With r²SCAN, we obtain for trigonal BaOsFeO6 (#149) a DOS near E_F (about ±0.2 eV) of 0.335 states/eV per atom and a spin polarisation near the Fermi level of -99.30 %.
With HISS, we obtain for a (110)-oriented surface of tetragonal W3GeSi5 (#107) (9.1 Å thick film) a DOS near E_F (about ±0.2 eV) of 0.303 states/eV per atom.
Calculations on a (010)-oriented surface of orthorhombic Hf6In5Sb (#65) (19.8 Å thick film) with r2SCAN+SOC yield a DOS near E_F (about ±0.2 eV) of 0.589 states/eV per atom.
With r²SCAN, we obtain for a (010)-oriented film of MgZrNi2 (thickness: approx. 10 Å, indexing: ordered cell, substitution: In for outermost Mg) a DOS near E_F (about ±0.2 eV) of 0.718 states/eV per atom.
With HSE06, we obtain for a (100) film of NiAu5 (about 13 Å thick ({100} on the underlying tetragonal axes), with Ag for the outermost Au) a DOS near E_F (about ±0.2 eV) of 0.338 states/eV per atom.
With LDA, we obtain for a sheet of VSnS2Se2 (Pm) (1 layer) a DOS near E_F (about ±0.2 eV) of 0.515 states/eV per atom, a spin polarisation near the Fermi level of 52.25 % and a maximum site-projected spin moment of 0.806 Bohr magnetons.
Calculations on the (101) surface of Mg4HfAg5 (P4/mmm) (6.3 Å film) with PBEsol yield a DOS near E_F (about ±0.2 eV) of 0.526 states/eV per atom.
Calculations on a (010)-oriented surface of monoclinic Ti2WCu4Al (#11) (5.0 Å thick film) with AM05 (remark: doubtful: the average over energy may be far from the value at the Fermi level itself, and can even change the other way) yield a DOS near E_F (about ±0.2 eV) of 0.819 states/eV per atom.
With PBEsol, we obtain for a (110)-oriented surface of tetragonal aluminium (#139) (22.0 Å thick film) (remark: doubtful) a DOS near E_F (about ±0.2 eV) of 0.481 states/eV per atom.
With HSEsol, we obtain for a (100)-oriented surface of tetragonal TiNb2 (#139) (11.4 Å thick film) a DOS near E_F (about ±0.2 eV) of 0.960 states/eV per atom.
With PBEsol, we obtain for a (100)-oriented surface of tetragonal ScMnSi (#129) (9.4 Å thick film) a DOS near E_F (about ±0.2 eV) of 0.936 states/eV per atom, a spin polarisation near the Fermi level of -17.51 % and a maximum site-projected spin moment of 2.537 Bohr magnetons.
Calculations on the (11-20) surface of AlB2-type BaGa2 (P6/mmm) (13.1 Å film) with PBEsol yield a DOS near E_F (about ±0.2 eV) of 0.893 states/eV per atom.